DFT results

* SiGe (P63mc), Sb substituting for Si (site 2 of 2), 1 in 16: AM05 (remark: doubtful: it includes the strain energy of another functional's geometry) ΔE_sub 0.85 eV
* monoclinic In₃GaN₂As₂ (Pm, No. 6): DFT (PBEsol) V/N 19.8 Å³/atom
* 4H-Ge (P63/mmc), (0001) surface, 6.7 Å film, hydrogen-capped: DFT-LDA valence band maximum below the vacuum level 4.17 eV
* tetragonal HfSnSi₂O₈ (I4̄m2, No. 119), Bi_Sn defect, sublattice concentration 1/4: DFT-LDA (remark: doubtful) total spin moment ms of the cell 0.006 μB, largest atomic spin magnetic moment 0.001 μB
* tetragonal HfZr₂N₃ (I4/mmm, No. 139), (110) facet, 9.2 Å thick: DFT-LDA density of electronic states g(E) within roughly 0.2 eV on either side of the Fermi level 0.374 states/eV per atom
* rhombohedral manganese(II) oxide (R3̄m, No. 166), neutral V_O defect, calculated in a cell of 28 atoms: HSE06 hybrid DFT theoretical max. energy gap near EF 2.438 eV, theoretical energy gap between occupied and unoccupied states 2.438 eV, total spin moment ms of the cell 0.000 μB, largest atomic spin magnetic moment 4.523 μB [experiment: undoped MnO (Fm-3m): band gap = 3.7 eV]
* hexagonal BaSrH₃NO₆ (P6̄, No. 174): r2SCAN meta-GGA V/N 12.2 Å³/atom
* cubic Cs₃RbF₄ (Pm3̄m, No. 221): AM05 directional harmonic mean hole mass ⟨1/mh*⟩⁻¹ 1.754 mₑ